Calculated properties

a-SiO₂ with 4.1 F/nm², etch step (*O)SiF3 + CF3(g) → *O• + SiF3(CF3)(g) (CF3• breaking the last Si-O back bond, from the Si side; once the site has reacted with 2 HF), initial bond lengths at one Si site: Si–F 1.56, 1.57, 1.57 Å, Si–O 1.60 Å, cell area 1.45 nm² | transition-state theory on HSE06-D3(BJ)//r2SCAN+rVV10 (remark: this method missed its lab check on barriers; a lower path may exist; one patch of a glass that a learned potential made; one site of one small amorphous model; semilocal DFT tends to lower or remove radicals' barriers; the surface is metastable, as it has a lower form) | log10 of the rate per empty site in s⁻¹ for gas-phase reactant at 1 Torr crossing the barrier at 25 °C: -55.5 | log10 of the rate per empty site in s⁻¹ for gas-phase reactant at 1 Torr crossing the barrier at 250 °C: -31.6 | log10 of the rate per empty site in s⁻¹ for gas-phase reactant at 1 Torr crossing the barrier at 600 °C: -18.7 | lg(k/s⁻¹) at 25 °C, reactant already adsorbed: -46.4